First-principles data

With GGA-PBEsol, we obtain for monoclinic CuMnSr4O6 (space group C2/m, No. 12) a total magnetic moment per atom of 0.33 Bohr magnetons per atom.
Calculations on cubic AlTiIrNb (space group F-43m, No. 216) with MACE-MPA-0 (machine-learned potential) (remark: not the ground state; without LO-TO splitting) yield a highest-frequency Γ mode without LO–TO splitting of 295 cm-1.